First-principles data

DFT (r2SCAN) gives Sc5Ta2N5 in I4/mmm, no. 139 an enthalpy of formation of -1.73 eV atom⁻¹.

r2SCAN+rVV10 gives YFe2 in P-3m1, no. 164 an enthalpy of formation of 0.27 eV atom⁻¹.

DFT (r2SCAN) gives Be2SiO4 (beryllium silicate) in R-3, no. 148 an enthalpy of formation of -3.01 eV atom⁻¹. Experimentally, it has a formation enthalpy of -2144.3 kJ/mol (298 K).

r2SCANh gives AgRhSe2 in R3m, no. 160 an enthalpy of formation of -0.43 eV atom⁻¹.

HSE06+D3 predicts that CsAlTe2 in I4/mcm, no. 140 has an enthalpy of formation of -0.94 eV atom⁻¹.

DFT (r2SCAN) predicts that Hf2Te in C2/m, no. 12 has an enthalpy of formation of -0.56 eV atom⁻¹.

HSEsol gives Hf2TiO6 in C2/c, no. 15 an enthalpy of formation of -3.54 eV atom⁻¹.

DFT (r2SCAN) gives Na4Al3Ge3O12(NO2) in P-4 an enthalpy of formation of -2.20 eV atom⁻¹.

DFT (r2SCAN) predicts that Nd2Se3 in Fddd has an enthalpy of formation of -2.16 eV atom⁻¹. As measured, Nd2Se3 (I-43d) has a formation enthalpy of -225 kcal/mol (298 K).

DFT (r2SCAN) gives Mg4Se3S in Pm-3m, no. 221 an enthalpy of formation of -1.50 eV atom⁻¹.

r2SCAN+rVV10 gives BaLa3Sb2Te2 in P4/mmm, no. 123 an enthalpy of formation of -1.71 eV atom⁻¹.

DFT (r2SCAN) predicts that Ba3Pt7Au8 in Cmmm, no. 65 has an enthalpy of formation of -0.56 eV atom⁻¹.

DFT (r2SCAN) predicts that Al2SiO in R-3m has an enthalpy of formation of -0.95 eV atom⁻¹.

DFT (r2SCAN) predicts that CuAl2PN4 in Pnma, no. 62 has an enthalpy of formation of -0.97 eV atom⁻¹.

r2SCAN+U gives Ca3VO4 in I4/mmm, no. 139 an enthalpy of formation of -2.96 eV atom⁻¹.

DFT (r2SCAN) gives Ba4CaGe2Bi in I4/mcm, no. 140 an enthalpy of formation of -0.81 eV atom⁻¹.

DFT (r2SCAN) gives CaCoPt5Sb in P4/mmm, no. 123 an enthalpy of formation of -0.42 eV atom⁻¹.

DFT (r2SCAN) gives Zr2BeGe3Se in P4/nmm, no. 129 an enthalpy of formation of -0.77 eV atom⁻¹.

DFT (r2SCAN) predicts that Ca2Y2Hf4N7 in P-3m1 has an enthalpy of formation of -1.66 eV atom⁻¹.

DFT (r2SCAN) gives TiZnGa14As16 in R3m, no. 160 an enthalpy of formation of -0.43 eV atom⁻¹.

DFT (r2SCAN) predicts that Na8SiO6 in P6_3cm, no. 185 has an enthalpy of formation of -1.87 eV atom⁻¹.

hybrid DFT (HSE06) predicts that InSiO2(AsO4) in C2 has an enthalpy of formation of -1.90 eV atom⁻¹.

DFT (r2SCAN) predicts that Ta16Au3C8Sb3 in Imm2, no. 44 has an enthalpy of formation of -0.53 eV atom⁻¹.

DFT (r2SCAN) gives NaTiS4 in C2/c an enthalpy of formation of -1.01 eV atom⁻¹.